Computed values

compound & symmetry & case & method & remark & result \\
\hline
Al8SbAs7 & F-43m & interstitial P, an ordered alloy, with the pure elements as reservoirs & HSE & a lower state may be missing; the guest may have taken a host atom's site; not checked against measurements & formation energy with Fermi level at valence band top (charge +3) 2.01 eV \\
normal spinel MgAl2O4 & - & strontium incorporated on the aluminum sublattice, in the growth that favours it most, with chemical potentials relative to the elements of -5.3 eV for Sr and -6.77 eV for Al & r2SCAN with HSE06 band edges + a polaron self-interaction correction & not converged with the cell's size; not checked against measurements & formation energy with Fermi level at valence band top (charge 0) 4.89 eV \\
ordered Ga0.5Al0.5Sb & P-4m2, tetragonal & potassium incorporated on the gallium sublattice, an ordered alloy, in the growth that favours it most, with chemical potentials relative to the elements of -1.19 eV for K and -0.34 eV for Ga & r2SCAN+rVV10 with HSE06 band edges & not converged with the cell's size; not checked against measurements & formation energy with Fermi level at valence band top (charge 0) 3.12 eV; formation energy with Fermi level at valence band top (charge -1) 3.81 eV; formation energy with Fermi level at valence band top (charge -2) 4.24 eV; formation energy with Fermi level in mid gap 3.12 eV \\
sinoite (Si2ON2) & - & ruthenium in an interstitial position, with the pure elements as reservoirs & HSE & a lower state may be missing; a hybrid suits this metal reservoir poorly; not checked against measurements & formation energy with Fermi level at valence band top (charge +2) 0.08 eV \\
MgZnSe2 & P-4m2 & interstitial Li, an ordered alloy, in the growth that favours it most, with chemical potentials relative to the elements of -1.3 eV for Li & r2SCAN+rVV10 with HSE06 band edges & a lower state may be missing; not checked against measurements & formation energy with Fermi level at valence band top (charge +1) -1.42 eV; formation energy with Fermi level in mid gap 0.05 eV \\
BiSbTe3 & P2/m & Zr on Sb's site, an ordered alloy, in the growth that favours it most, with chemical potentials relative to the elements of -2.74 eV for Zr and 0 eV for Sb & r2SCAN+rVV10 with HSE06 band edges + a hydrogenic model with r2SCAN's band mass & an unsure finite-size correction; not checked against measurements & formation energy with Fermi level at valence band top (charge 0) 0.79 eV \\
zeta-Nb2O5 & - & silver incorporated on the niobium sublattice, in the growth that favours it most, with chemical potentials relative to the elements of 0 eV for Ag and -7.36 eV for Nb & r2SCAN with HSE06 band edges & not checked against measurements & formation energy with Fermi level at valence band top (charge +5) -1.25 eV; formation energy with Fermi level at valence band top (charge +4) 0.17 eV; formation energy with Fermi level at valence band top (charge +3) 1.11 eV; formation energy with Fermi level at valence band top (charge +2) 2.96 eV; formation energy with Fermi level at valence band top (charge +1) 4.27 eV; formation energy with Fermi level at valence band top (charge 0) 5.60 eV \\
MgO & Fm-3m & Bi on Mg's site, in the growth that favours it most, with chemical potentials relative to the elements of 0 eV for Bi and -3.81 eV for Mg & r2SCAN with HSE06 band edges & not checked against measurements & formation energy with Fermi level at valence band top (charge -2) 19.38 eV; formation energy with Fermi level at valence band top (charge -3) 26.53 eV \\
As2Se3 & C2/m & Cd on As's site, on the 4i site with 6 Se neighbours at a mean 2.68 Å, in the growth that favours it most, with chemical potentials relative to the elements of -1.45 eV for Cd and -0.31 eV for As & r2SCAN+rVV10 with HSE06 band edges & not checked against measurements & formation energy with Fermi level at valence band top (charge -1) 0.74 eV; formation energy with Fermi level in mid gap 0.21 eV \\
rhombohedral YOF & R-3m & As on F's site, in the growth that favours it most, with chemical potentials relative to the elements of 0 eV for As and -4.97 eV for F & r2SCAN with HSE06 band edges & not checked against measurements & formation energy with Fermi level at valence band top (charge +2) -0.75 eV \\
InAl7N8 & Cm & interstitial Fe, an ordered alloy, with chemical potentials relative to the elements of -0.11 eV for Fe & r2SCAN with HSE06 band edges & a lower state may be missing; not checked against measurements & formation energy with Fermi level at valence band top (charge +2) 0.40 eV; formation energy with Fermi level at valence band top (charge +1) 2.84 eV; formation energy with Fermi level at valence band top (charge 0) 6.27 eV; formation energy with Fermi level at valence band top (charge -1) 11.06 eV; formation energy with Fermi level at valence band top (charge -2) 16.21 eV; formation energy with Fermi level in mid gap 4.93 eV \\
rhombohedral LiNbO3 & R3c, rhombohedral & fluorine in an interstitial position, in the growth that favours it most, with chemical potentials relative to the elements of -3.11 eV for F & r2SCAN with HSE06 band edges & a lower state may be missing; not checked against measurements & formation energy with Fermi level at valence band top (charge +4) -3.31 eV; formation energy with Fermi level at valence band top (charge 0) 3.63 eV; formation energy with Fermi level at valence band top (charge -1) 5.27 eV; formation energy with Fermi level in mid gap 2.76 eV \\
t-ZrO2 & - & carbon in an interstitial position, in the growth that favours it most, with chemical potentials relative to the elements of 0 eV for C & r2SCAN with HSE06 band edges & a lower state may be missing; not checked against measurements & formation energy with Fermi level at valence band top (charge +1) 2.95 eV; formation energy with Fermi level at valence band top (charge -1) 10.07 eV \\
cubic Y2O3 & Ia-3, cubic & boron in an interstitial position, in the growth that favours it most, with chemical potentials relative to the elements of -0.16 eV for B & r2SCAN with HSE06 band edges & a lower state may be missing; not checked against measurements & formation energy with Fermi level at valence band top (charge -2) 13.59 eV; formation energy with Fermi level at valence band top (charge -3) 19.12 eV \\
2H-WSe2 & P63/mmc & interstitial Mo, with the pure elements as reservoirs & HSE & a lower state may be missing; a hybrid suits this metal reservoir poorly; not checked against measurements & formation energy with Fermi level at valence band top (charge -1) 6.64 eV \\
ordered Ga0.75Al0.25P & P-43m, cubic & magnesium incorporated on the aluminum sublattice, an ordered alloy, in the growth that favours it most, with chemical potentials relative to the elements of -1.25 eV for Mg and -1.31 eV for Al & r2SCAN with HSE06 band edges + a hydrogenic model with r2SCAN's band mass & not checked against measurements & formation energy with Fermi level at valence band top (charge 0) 1.62 eV \\